When YAgOTe in R-3m is calculated with TASK, the m_e* is 0.41 m_e. When HfTiSi in I4/mmm is calculated with PET-OMat-S (machine-learned potential) (remark: without LO-TO splitting), the highest Γ-point phonon frequency is 340 cm-1.